[LAK on r2SCAN geometries] SiGe (F-43m) with Sb replacing 3.12% of the Ge atoms (7.3×10²⁰ cm⁻³), ordered alloy supercell, periodic charge-neutral doping, pristine r2SCAN lattice constants, SOC not included (remark: not checked against measurements): L-valley energy relative to the conduction band minimum in the undoped host = 0.451 eV, dopant-induced change in the L-valley offset from the conduction band edge = 0.012 eV
[transition-state theory on ωB97M-V//r2SCAN+rVV10] Si(100)-2×1:H, with a single H on every dimer atom, BCl3 adsorbed, at a gas pressure of 10 Pa, in a 1.18 nm² simulation cell (remark: not checked against measurements): log10 θ_eq of the intact molecule at 250 °C, neglecting reactions = -8.9
[ωB97M-V//ωB97X-D3(BJ)] F⁺ fragment ion production via e⁻ + CF2ClCF2Cl → CF2ClCFCl + F⁺ + 2e⁻ in the gas phase, parent molecule: 1,2-dichlorotetrafluoroethane: thermochemical threshold at 0 K = 22.38 eV
[transition-state theory on optB88-vdW//r2SCAN+rVV10] methylated amorphous SiO2 (a model of SiOCH), with 2.8 Si-CH3 and 1.4 OH per nm², RuO4 adsorbed on a full inhibitor layer of pivalic acid (bound by tBuCOOH + OH* → C5H9O2* + H2O; 0.7 per nm²), 1.45 nm² cell, gas at 10 Pa (remark: not checked against measurements; one patch of a glass that a learned potential made; the slab may have a lower form; with estimated vibrations): log10 θ_eq of the intact molecule at 250 °C, neglecting reactions = -5.4